HSE06 hybrid DFT predicts that H in an interstitial position in monoclinic BaHf2O5 (C2/m, No. 12) has a (+/-) level relative to the valence band maximum of 3.89 eV and a (+/-) level's depth below the conduction band minimum of 1.22 eV.

r2SCAN meta-GGA predicts that a Si dopant on a Ga site paired with a S dopant on an O site in beta-Ga2O3 has a (3+/+) level relative to the valence band maximum of 0.27 eV.

r2SCAN meta-GGA predicts that tetragonal ZrTaN (P4/nmm, No. 129) has a first-neighbor distance r(Ta–N) of 2.11 Å and a first-neighbor distance r(Zr–N) of 2.22 Å.

HSE06 hybrid DFT gives a Mn dopant on a Mg site in monoclinic Mg(NH3)2Cl2 (C2/m, No. 12) (remark: The perfect crystal gains by a distortion that a defect or a carrier set off in another calculation, so it is probably unstable at 0 K, and these numbers are for the undistorted form) a (+/0) level relative to the valence band maximum of 1.53 eV and a (+/0) level's depth below the conduction band minimum of 4.84 eV.

HSE06 hybrid DFT gives the (010) surface of orthorhombic FeS2 (top layer S, then Fe, from the bulk band edges) an ionization potential (IP) of 5.53 eV.

r2SCAN with HSE06 band edges predicts that a Cl dopant on an O site in orthorhombic MgTa2O6 (Pbcn, No. 60) (site 8d at 0.08 0.12 0.59) (remark: further charges may be stable) has a (+/0) level relative to the valence band maximum of 4.23 eV and a (+/0) level's depth below the conduction band minimum of 1.53 eV.

r2SCAN meta-GGA gives the (100) surface of cubic NiCoCr4S8 (F-43m, No. 216) (top layer Ni, then Cr2S4, from the bulk band edges) an E_vac − E_CBM of 5.27 eV.

DD-RSH-CAM gives a S-on-Sb antisite defect in orthorhombic CoSbS3 (Pnma, No. 62) a (0/-) level relative to the valence band maximum of 0.01 eV and a (0/-) level's depth below the conduction band minimum of 1.10 eV.